{"compound": "orthorhombic YVO₈Se₂", "space_group": "Aem2", "method": "DFT-r2SCAN", "mean Bader atomic volume of yttrium [Å³]": 11.9, "mean Bader atomic volume of vanadium [Å³]": 6.7, "mean Bader atomic volume of selenium [Å³]": 14.2, "mean Bader atomic volume of oxygen [Å³]": 13.5}
{"compound": "RbNa2VO4", "space_group": "I-42m", "method": "DFT-r2SCAN", "effective mass of electrons [m0]": 2.50}
{"compound": "Rb3CeSm3Se8", "space_group": "R-3m", "method": "r²SCAN+rVV10", "hole effective mass in the ab plane [m0]": 0.75, "hole effective mass along the c axis [m0]": 7.8}
{"compound": "orthorhombic VMg₂SrF₈", "space_group": "Cmmm", "method": "DFT-HSE06", "calculated bandgap [eV]": 3.81}
{"compound": "orthorhombic InI₂ (indium diiodide)", "space_group": "Pnna", "method": "r²SCAN+rVV10 shifted to the HSE06 gap", "RI (long-wavelength limit)": 2.26, "high-frequency dielectric constant": 5.12, "n(589 nm)": 2.44, "birefringence in the long-wavelength limit": 0.040, "birefringence at a wavelength of 589 nm": 0.042, "direct absorption onset at α = 1 μm⁻¹ [eV]": 2.73}
{"compound": "RuPd3Pt12", "space_group": "P4/mmm", "system": "99Ru Mössbauer spectrum", "method": "DFT-r2SCAN", "isomer shift (IS) at the Ru site relative to Ru metal [mm/s]": -0.42, "quadrupolar coupling constant at the Ru nucleus [mm/s]": 0.16, "main component Vzz of the EFG tensor at Ru [×10²¹ V/m²]": 2.10, "electric field gradient asymmetry η at the ruthenium nucleus": 0.00}
{"compound": "Cs2Au2GeS4", "space_group": "Fddd", "method": "r²SCAN+rVV10", "main component Vzz of the EFG tensor at Cs [×10²¹ V/m²]": -4.21, "electric field gradient asymmetry η at the cesium nucleus": 0.47, "size of the Cs NMR quadrupolar coupling CQ [MHz]": 0.349, "highest Cs NQR frequency [MHz]": 0.073, "main component Vzz of the EFG tensor at Ge [×10²¹ V/m²]": 1.26, "electric field gradient asymmetry η at the germanium nucleus": 0.20}
{"compound": "Sr2YbOsO6", "space_group": "P21/c", "method": "DFT-r2SCAN", "cell volume per atom [Å³/atom]": 13.5}
{"compound": "tetragonal SnGaPd₂Ba", "space_group": "P4/nmm", "method": "DFT-r2SCAN", "plasma energy ħω_p [eV]": 4.12, "r.m.s. Fermi speed [×10⁵ m/s]": 4.93, "ρ0λ product [×10⁻¹⁶ Ω m²]": 15.4, "smallest intraband plasma frequency [eV]": 3.23, "max. plasma freq. [eV]": 4.50, "resistivity–mean free path product along the best axis [×10⁻¹⁶ Ω m²]": 12.5}
{"compound": "monoclinic Nb₃Ta₂Ti₂", "space_group": "C2/m", "method": "DFT-r2SCAN", "CIELAB lightness": 77, "a* coordinate in CIELAB color space": 6, "b*": 2, "C*": 6}
{"compound": "SrCaAu3", "space_group": "Cmcm", "method": "DFT-r2SCAN", "Sr 4d contribution to N(EF) in states per eV per Sr atom": 0.39, "Ca 3d contribution to N(EF) in states per eV per Ca atom": 0.35, "Au 5d contribution to N(EF) in states per eV per Au atom": 0.042}
{"compound": "orthorhombic YbTm₂S₄", "space_group": "Pnma", "method": "DFT-r2SCAN", "E_form [eV/atom]": -2.43}
{"compound": "hexagonal Co₃MnSc₂", "space_group": "P6₃/mmc", "method": "DFT-r2SCAN", "ρλ along the worst axis [×10⁻¹⁶ Ω m²]": 17.3, "current spin polarisation P [%]": 24}
{"compound": "triclinic VSn₂KBr₈", "space_group": "P1̄", "method": "DFT-HSE06", "calculated min. direct gap [eV]": 2.22, "calculated fundamental gap including spin–orbit effects [eV]": 2.20}
{"compound": "HgAu2Se2", "space_group": "C2/m", "method": "r²SCAN+rVV10", "effective hole mass along a direction 5° from the a axis [m0]": 0.17, "hole mass 5° off the ab-plane normal [m0]": 1.3, "b-axis hole mass mh,b [m0]": 2.4}
{"compound": "Sc3AsSe2", "space_group": "Immm", "method": "DFT-r2SCAN", "modulus of rigidity (G) [GPa]": 53.0, "elastic modulus [GPa]": 132, "Poisson coefficient": 0.25, "density [g/cm^3]": 4.97, "inverse volume compressibility [GPa]": 86.9, "universal elastic anisotropy (AU)": 0.72}
{"compound": "orthorhombic Pb₂AgK", "space_group": "Cmcm", "method": "DFT-r2SCAN", "plasma energy ħω_p [eV]": 3.26, "r.m.s. Fermi speed [×10⁵ m/s]": 7.14, "ρ0λ product [×10⁻¹⁶ Ω m²]": 34.4, "smallest intraband plasma frequency [eV]": 2.71, "max. plasma freq. [eV]": 3.56, "resistivity–mean free path product along the best axis [×10⁻¹⁶ Ω m²]": 28.8}
{"compound": "Sc2ZnAl3", "space_group": "R-3m", "method": "DFT-r2SCAN", "volume scaling exponent of the magnetic moment": 2.83, "inverse volume compressibility [GPa]": 93.5}
{"compound": "tetragonal AuTc₂Zr₃", "space_group": "P4/mmm", "method": "DFT-r2SCAN", "plasma energy ħω_p [eV]": 4.64, "r.m.s. Fermi speed [×10⁵ m/s]": 4.83, "ρ0λ product [×10⁻¹⁶ Ω m²]": 11.7, "smallest intraband plasma frequency [eV]": 4.43, "max. plasma freq. [eV]": 5.03, "resistivity–mean free path product along the best axis [×10⁻¹⁶ Ω m²]": 10.0}
{"compound": "hexagonal SrSeHI", "space_group": "P6₃mc", "method": "DFT-HSE06", "calculated min. direct gap [eV]": 4.37, "calculated fundamental gap including spin–orbit effects [eV]": 4.24, "calculated spin-orbit-corrected direct band-gap energy [eV]": 4.27}
{"compound": "monoclinic NbLaSr₂O₆", "space_group": "C2/m", "method": "DFT-r2SCAN", "Nb–O nearest-neighbor distance [Å]": 2.00, "La–O nearest-neighbor distance [Å]": 2.37, "Sr–O nearest-neighbor distance [Å]": 2.51}
{"compound": "C12H9BrN2O", "space_group": "P-1", "method": "r²SCAN+rVV10", "hole effective mass mh* at 8° to the [11̄1] axis [m0]": 1.4, "hole mass mh at 21° off the b-axis [m0]": 5.1, "hole effective mass at 25° from the normal to the bc plane [m0]": 31}
{"compound": "CdPdO3", "space_group": "R-3", "method": "DFT-r2SCAN", "E_form [eV/atom]": -0.81}
{"compound": "monoclinic CoHoB₅O₁₀", "space_group": "P2₁/c", "method": "r²SCAN+U", "second-order elastic constant C44 [GPa]": 71.4, "second-order elastic constant C55 [GPa]": 73.8, "second-order elastic constant C66 [GPa]": 61.1, "second-order elastic constant C15 [GPa]": 42.4, "second-order elastic constant C25 [GPa]": 7.9, "second-order elastic constant C35 [GPa]": -13.2}
{"compound": "orthorhombic PtBa₂S₃", "space_group": "Immm", "method": "r²SCAN+rVV10", "Re(ε) at 633 nm": 4.4, "ε″(633 nm)": 2.1}
{"compound": "tetragonal Zn₂Mn₆CN", "space_group": "P4/mmm", "method": "DFT-r2SCAN", "plasma energy ħω_p [eV]": 3.11, "r.m.s. Fermi speed [×10⁵ m/s]": 3.58, "ρ0λ product [×10⁻¹⁶ Ω m²]": 20.0, "smallest intraband plasma frequency [eV]": 2.62, "max. plasma freq. [eV]": 3.33, "resistivity–mean free path product along the best axis [×10⁻¹⁶ Ω m²]": 17.5}
{"compound": "rhombohedral SnHfMn₂O₆", "space_group": "R3", "method": "r²SCAN+U", "effective mass of electrons [m0]": 0.37}
{"compound": "tetragonal In₃Pt₁₂Mo", "space_group": "P4/mmm", "method": "DFT-r2SCAN", "magnetisation μ0M [T]": 0.033, "spin polarization at the Fermi level [%]": 9}
{"compound": "hexagonal La₅Ge₃", "space_group": "P6₃/mcm", "method": "DFT-r2SCAN", "mean net atomic charge of La from Bader analysis [e]": 1.20, "mean net atomic charge of Ge from Bader analysis [e]": -1.92}
{"compound": "NASICON-type Na₄Fe₂P₃O₁₂", "method": "DFT-HSE06", "magnitude of the largest Fe magnetic moment within atomic spheres [μB]": 3.82}
{"compound": "monoclinic CsAsOF₄", "space_group": "P2₁/c", "method": "DFT-r2SCAN", "energy above the convex hull [meV atom⁻¹]": 0.0, "cohesive energy [eV/atom]": 3.86, "density [g/cm^3]": 4.21}
{"compound": "orthorhombic SnPdY₂", "space_group": "Amm2", "method": "DFT-r2SCAN", "λ_dip (reflectance) [nm]": 720, "reflectance at the dip [%]": 47}